amorphous InGaZnO4 cooled from the melt at 270 K/ps, In atom (neighbours O at 2.10, 2.11, 2.12 and 2.27 Å; nearest metal In at 2.92 Å; 1.49 Å from the defect) at an O vacancy (charge +1; the missing O was bonded to 3 In and 1 Ga; nearest metals In at 1.5 Å, In at 2.1 Å, In at 2.4 Å, Ga at 2.8 Å and In at 3.6 Å) by r²SCAN (remark: not checked against measurements; a learned potential made the glass; this method's Ga and In couplings were 30 to 70% too small in two measured radicals; the isotropic part lacks core polarization; this form is never the stable one in HSE06) -> ¹¹⁵In hyperfine tensor average (Axx + Ayy + Azz)/3 1133 MHz, smallest-magnitude principal value of the ¹¹⁵In hyperfine tensor 1102 MHz, A_mid(¹¹⁵In) (hyperfine principal value of intermediate magnitude) 1108 MHz, principal value of A(¹¹⁵In) with the largest magnitude 1189 MHz